Within EAM (force field), AgPd$_{4}$Mo (space group Pmmm, no. 47) ((010) biaxial strain, ε = +2.4%) is found to have a volume of 15.7 Å3/atom.
Within GGA-PBEsol, Au$_{4}$PdY (space group Cmcm, no. 63) is found to have a volume of 18.0 Å3/atom.